Calculated properties

| Crystal | Space group | System | Functional | Remark | Result |
|---|---|---|---|---|---|
| majindeite (Mg2Mo3O8) | - | - | SOGGA11 | doubtful: it includes the strain energy of another functional's geometry | formation enthalpy -1.91 eV per atom |
| orthorhombic calcium zinc gallium silicide (Ca2Zn3Ga4Si) | C222, no. 21 | Hg replacing Ga (site 2 of 3), substitution level 1/12 | LDA | doubtful: it includes the strain energy of another functional's geometry | energy of substitution -0.07 eV |
| orthorhombic vanadium platinum boride (VPtB) | Cmcm, no. 63 | (001) surface, 7.3 Å thick | r2SCAN+SOC | - | work function φ 4.53 eV |
| hexagonal titanium gold gallium carbide (Ti4AuGaC2) | P-6m2, no. 187 | neutral vacant C site, supercell size: 32 atoms, reference: pure elements | r2SCAN | - | formation energy 3.14 eV |
| monoclinic Sr2O5I | C2, no. 5 | - | MACE-MPA-0 (machine-learned potential) | - | mean atomic volume 18.7 Å^3/atom |
| cubic PdAgZnIn intermetallic | F-43m, no. 216 | Al replacing Zn, substitution level 1/8 | r2SCAN | doubtful | energy of substitution -0.19 eV |
| orthorhombic MgScZr2 intermetallic | Pmm2, no. 25 | (110) surface, 10.3 Å thick | r2SCAN | - | DOS within ~0.2 eV of EF 1.261 states/eV per atom |
| trigonal cesium zinc indium chloride (CsZnInCl6) | P312, no. 149 | (11-20) surface, 12.9 Å thick | r2SCAN+SOC | doubtful: it includes the strain energy of another functional's geometry | E_surf 0.12 J/m^2 |
| rhombohedral yttrium lutetium oxide (YLuO3) | R3c, no. 161 | (11-20) surface, 8.5 Å thick | HSE06 | - | E_surf 1.35 J/m^2 |
| rhombohedral KLaSSe | R3m, no. 160 | (11-20) surface, 4.3 Å thick | PBEsol | - | electron affinity (EA) 1.97 eV |
| monoclinic ZrGa2Al3 intermetallic | C2/c, no. 15 | - | PBEsol | - | lowest Γ-point phonon frequency excluding acoustic modes (imaginary reported as negative) 56.43 cm⁻¹ |
| tetragonal Zr2AuAg intermetallic | P4mm, no. 99 | neutral C interstitial defect, supercell size: 32 atoms, reference: pure elements | HSE06 | doubtful: it includes the strain energy of another functional's geometry | formation energy 0.64 eV |